1. In5AlN3P3 (P3m1, #156): PBEsol lowest optical phonon at the zone centre (negative if imaginary) 32.97 cm⁻¹
2. TlGa3Al2P6 (P3m1, #156): GFN1-xTB (tight binding) lowest optical phonon at the zone centre (negative if imaginary) 31.78 cm⁻¹